With r2SCAN, we obtain for the (1 1 0) Fe2O3 surface in Cmc21, No. 36 an E_surf of 0.89 J/m2. In the lab, Fe2O3 (haematite, R-3c) shows a mean surface energy of 1.357 J/m² (surface free energy in vacuo). Calculations on AgBi11Ta4O28 in P1, No. 1 with HSE06 yield a calculated band-gap energy of 1.44 eV. With r2SCAN, we obtain for ScHfZn4 in F-43m, No. 216 a cell volume per atom of 16.3 Å³/atom. Calculations on K2BeSnSe4 in I-42m with PBEsol yield a calculated density of 4.26 g/cm³ and an energy relative to the most stable decomposition products of 32 meV per atom. Calculations on Ca5La6PdGa18O6S36 in P1, No. 1 with HSE06 yield a formation enthalpy of -1.53 eV atom⁻¹. Calculations on the (001) surface of LiMg7Sn3VO16 in P2 (on: anion) with r2SCAN yield a ΔE_H* (anion site) of -1.26 eV. Calculations on Ba3(O2)4 in Cmmm, No. 65 with r²SCAN+rVV10 yield a calculated density of 4.92 g/cm³, an energy relative to the most stable decomposition products of 49 meV per atom and a crystal binding energy relative to isolated atoms of 4.41 eV atom⁻¹. Calculations on In19P15Te6 in P31m, No. 157 with r²SCAN+rVV10 yield a calculated density of 5.10 g/cm³, a crystal binding energy relative to isolated atoms of 3.29 eV atom⁻¹ and a D(EF) of 0.083 per eV per atom. With optB88-vdW, we obtain for BiNb2S4 in R-3m, No. 166 a formation enthalpy of -1.03 eV atom⁻¹. Calculations on Na2HgF4 in Fd-3m, No. 227 with r2SCAN yield an optical dielectric constant calculated with r2SCAN of 2.24. With r2SCAN, we obtain for Li2MoO4 in R-3 an optical dielectric constant calculated with r2SCAN of 2.73. Calculations on wurtzite CdO in P63mc, No. 186 with r2SCAN yield a calculated density of 6.56 g/cm³ and a crystal binding energy relative to isolated atoms of 3.13 eV atom⁻¹. When CdO (monteponite, Fm-3m) is measured, the density is 8.2386 g/cm³ (X-ray). When CdO (rocksalt, Fm-3m) is measured, the cohesive energy is 3.2 eV per atom.